At the GGA-PBE level, WBeN2 (R3m, #160) shows a magnetization M of 0.00 μB per atom. According to r²SCAN, L12 Co3Ti has a magnetization M of 0.71 μB per atom. According to r²SCAN, SnInYCl6 (Pna2_1, #33) has a magnetization M of 0.00 μB per atom. According to r²SCAN, Ca4Rh5Si3 (C2/m) has a magnetization M of 0.00 μB per atom. According to GGA-PBE, LuSF (P2_13, #198) has a magnetization M of 0.00 μB per atom. According to r²SCAN, K4MoO4(SO4) (F222) has a magnetization M of 0.00 μB per atom. At the r²SCAN level, MnFe4Ru7Ga4 (P-43m) shows a magnetization M of 0.70 μB per atom. According to r2SCAN+U+rVV10, FeNbI6 (C2) has a magnetization M of 0.38 μB per atom.